Simulation summary

- gas-phase W(C<sub>2</sub>H<sub>4</sub>)(CO)<sub>4</sub>⁺ production via e⁻ + W(C<sub>2</sub>H<sub>4</sub>)(CO)<sub>5</sub> → W(C<sub>2</sub>H<sub>4</sub>)(CO)<sub>4</sub>⁺ + CO + 2e⁻: PBE0-D3(BJ)//ωB97X-D3(BJ) (remark: not checked against measurements) reaction threshold energy from thermochemistry at 0 K 9.52 eV
- the gas-phase dissociative ionization e⁻ + BH(NMe3) → B(NMe3)⁺ + H + 2 e⁻: CCSD(T)//ωB97X-D3(BJ) (remark: not checked against measurements; a ground state's spin is unsure) reaction threshold energy from thermochemistry at 0 K 8.75 eV
- dissociation of an isolated CHF<sub>2</sub> molecule into CF<sub>2</sub> and H⁻ upon capture of a free electron: PBE0-D3(BJ)//ωB97X-D3(BJ) (remark: not checked against measurements) reaction threshold energy from thermochemistry at 0 K 2.31 eV
- gas-phase reaction of Te(NH<sub>2</sub>) with a free electron to produce Te and the NH<sub>2</sub>⁻ anion: ωB97M-V//ωB97X-D3(BJ) (remark: not checked against measurements) reaction threshold energy from thermochemistry at 0 K 1.57 eV
- dissociative attachment process e + LuCl<sub>2</sub> → Cl + LuCl⁻ in the gas phase: r2SCAN-D4//ωB97X-D3(BJ) (remark: not checked against measurements) reaction threshold energy from thermochemistry at 0 K 4.30 eV
- the gas-phase ion-pair formation e⁻ + SH(OEt) → S(OEt)⁺ + H⁻ + e⁻: B2GP-PLYP-D3(BJ)//ωB97X-D3(BJ) (remark: not checked against measurements) reaction threshold energy from thermochemistry at 0 K 11.20 eV
- gas-phase dissociative ionization e⁻ + AlH3(OMe2) → AlH3⁺ + Me2O + 2 e⁻: r2SCAN-D4//ωB97X-D3(BJ) (remark: not checked against measurements) reaction threshold energy from thermochemistry at 0 K 11.17 eV
- gas-phase ion-pair formation e⁻ + GaMe2(NMe2) → GaMe2⁺ + NMe2⁻ + e⁻: ωB97M-V//ωB97X-D3(BJ) (remark: not checked against measurements) reaction threshold energy from thermochemistry at 0 K 8.82 eV
- the gas-phase dissociative electron attachment e⁻ + WF4 → WF3⁻ + F: PBE0-D3(BJ)//ωB97X-D3(BJ) (remark: not checked against measurements) reaction threshold energy from thermochemistry at 0 K 4.11 eV
- gas-phase electron-impact dissociative ionization e + C<sub>6</sub>HF<sub>5</sub> → C<sub>6</sub>F<sub>5</sub>⁺ + H + 2e, parent molecule: pentafluorobenzene: ωB97M-V//ωB97X-D3(BJ) (remark: a ground state's spin is unsure; spin-contaminated) reaction threshold energy from thermochemistry at 0 K 14.74 eV
- dissociation of an isolated CBrI molecule into CBr and I⁻ upon capture of a free electron: CCSD(T)//ωB97X-D3(BJ) (remark: not checked against measurements) reaction threshold energy from thermochemistry at 0 K -0.95 eV
- gas-phase ion-pair formation e⁻ + InH(OtBu) → In(OtBu)⁺ + H⁻ + e⁻: PBE0-D3(BJ)//ωB97X-D3(BJ) (remark: not checked against measurements) reaction threshold energy from thermochemistry at 0 K 8.31 eV